Computed values

[r2SCAN] Sn segregated at the Σ7 (321)[-111] symmetric tilt grain boundary in fcc Ir, substituting for Ir 0.5 Å from the boundary plane, one solute atom per 0.83 nm² (remark: this method missed its lab check): segregation energy from a substitutional site in bulk Ir (negative if bound) = -0.42 eV